{"compound": "argutite (GeO2)", "system": "point defect Mg(Ge), 1 of 8 replaced", "method": "DFT-r2SCAN", "remark": "doubtful: the moment doesn't fit the electron count, so bands are partly filled on this k-mesh", "net spin moment of the cell [μB]": 1.656, "largest spin moment on one atom [μB]": 0.206}
{"compound": "CdK4Cl6", "space_group": "R-3c, #167", "system": "neutral point defect V(K) (6-fold site), 44-atom supercell", "method": "DFT-PBEsol", "remark": "doubtful", "net spin moment of the cell [μB]": 0.302, "largest spin moment on one atom [μB]": 0.017}
{"compound": "C", "space_group": "P6/mmm", "system": "N substituting for C, 1 in 36", "method": "DFT (LDA)", "remark": "doubtful", "net spin moment of the cell [μB]": 0.323, "largest spin moment on one atom [μB]": 0.021}
{"compound": "2H delafossite AlAgO2", "system": "point defect Pd(Al), 1 of 8 replaced", "method": "AM05", "remark": "doubtful", "net spin moment of the cell [μB]": 0.132, "largest spin moment on one atom [μB]": 0.068}
{"compound": "USeO5", "space_group": "P21/m", "system": "P substituting for O (site 1 of 3), 1 in 20", "method": "rVV10", "net spin moment of the cell [μB]": 1, "largest spin moment on one atom [μB]": 0.316}
{"compound": "NiBa3O4", "space_group": "R-3c, #167", "system": "point defect Sn(Ni), 1 of 4 replaced", "method": "rMS-RPBEl", "net spin moment of the cell [μB]": 6, "largest spin moment on one atom [μB]": 1.406}
{"compound": "InRhIrTi", "space_group": "I-4m2, #119", "system": "point defect Mo(Ti), 1 of 8 replaced", "method": "r²SCAN+rVV10", "remark": "doubtful", "net spin moment of the cell [μB]": 1.294}
{"compound": "B-V2O5", "space_group": "C2/c", "system": "Ir substituting for V, 1 in 8", "method": "r²SCAN+rVV10", "net spin moment of the cell [μB]": 2, "largest spin moment on one atom [μB]": 0.777}
{"compound": "Sc2Ba2O5", "space_group": "C2/c, #15", "system": "point defect N(O) (site 2 of 4), 1 of 20 replaced", "method": "N12", "net spin moment of the cell [μB]": 0.999, "largest spin moment on one atom [μB]": 0.589}
{"compound": "Al2FeLaO6", "space_group": "R3, #146", "system": "point defect F(O) (site 1 of 2), F doping level: 16.7%", "method": "WC", "remark": "not the ground state", "net spin moment of the cell [μB]": 4, "largest spin moment on one atom [μB]": 3.451}
{"compound": "ZrLi2Na2O4", "space_group": "C2/m, #12", "system": "neutral point defect V(Li), 27-atom supercell", "method": "DFT-PBEsol", "net spin moment of the cell [μB]": 1, "largest spin moment on one atom [μB]": 0.134}
{"compound": "pyrite-type SiN2", "system": "point defect Ru(Si), 1 of 16 replaced", "method": "DFT (LDA)", "net spin moment of the cell [μB]": 2, "largest spin moment on one atom [μB]": 1.453}
{"compound": "Ga5In2PAs6", "space_group": "R3m, #160", "system": "neutral point defect V(In) (site 2 of 2), 42-atom supercell", "method": "DFT-PBEsol", "remark": "doubtful: it relaxed to a cell whose proportions differ from the given one's by over 8%", "net spin moment of the cell [μB]": 0.536, "largest spin moment on one atom [μB]": 0.083}
{"compound": "AgMg2O6I", "space_group": "R3, #146", "system": "neutral point defect I(Mg) (site 1 of 2), 40-atom supercell", "method": "TM", "net spin moment of the cell [μB]": 1, "largest spin moment on one atom [μB]": 0.186}
{"compound": "In2BaS2Se2", "space_group": "Cccm, #66", "system": "neutral point defect Ba(In), 28-atom supercell", "method": "DFT-PBEsol", "remark": "doubtful", "net spin moment of the cell [μB]": 0.223, "largest spin moment on one atom [μB]": 0.047}
{"compound": "Al7As4Sb3", "space_group": "Imm2, #44", "system": "neutral point defect V(Al) (site 1 of 4), 28-atom supercell", "method": "PBEsol+D3(BJ)", "remark": "doubtful", "net spin moment of the cell [μB]": 0.267, "largest spin moment on one atom [μB]": 0.040}
{"compound": "GaZnScO4", "space_group": "R3m, #160", "system": "point defect P(O) (next to 3 Sc and 1 Zn), 1 of 16 replaced", "method": "mBJ", "net spin moment of the cell [μB]": 1, "largest spin moment on one atom [μB]": 0.441}
{"compound": "LiP", "space_group": "P21/c, #14", "system": "point defect Sn(P) (4-fold site), 1 of 32 replaced", "method": "DFT (LDA)", "remark": "doubtful", "net spin moment of the cell [μB]": 0.008, "largest spin moment on one atom [μB]": 0.002}
{"compound": "Rh2O3(II)-type Fe2O3", "system": "point defect Co(Fe), 1 of 16 replaced", "method": "DFT-r2SCAN", "net spin moment of the cell [μB]": 75, "largest spin moment on one atom [μB]": 4.082}
{"compound": "Pb3O4", "space_group": "Pbam, #55", "system": "point defect Ir(Pb) (site 1 of 2), 1 of 12 replaced", "method": "HLE16", "net spin moment of the cell [μB]": 0.997, "largest spin moment on one atom [μB]": 0.620}
{"compound": "ordered GaSe0.5S0.5", "space_group": "Pmn21, #31", "system": "point defect As(Se) (site 1 of 2), 1 of 8 replaced", "method": "rVV10", "remark": "doubtful", "net spin moment of the cell [μB]": 0.212, "largest spin moment on one atom [μB]": 0.033}
{"compound": "edgarite (FeNb3S6)", "system": "neutral point defect V(Nb) (site 1 of 2), 40-atom supercell", "method": "DFT-HSE06", "net spin moment of the cell [μB]": 17.25, "largest spin moment on one atom [μB]": 3.697}
{"compound": "FeTlNa2O4", "space_group": "P2/m, #10", "system": "point defect Hf(Tl), 1 of 4 replaced", "method": "DFT-PBEsol", "remark": "doubtful", "net spin moment of the cell [μB]": 0.000, "largest spin moment on one atom [μB]": 3.725}
{"compound": "K2Mn3S4", "space_group": "P2/c", "system": "neutral Mn vacancy (site 2 of 2), 36-atom cell", "method": "DFT-PBEsol", "remark": "not the ground state", "net spin moment of the cell [μB]": 53, "largest spin moment on one atom [μB]": 4.133}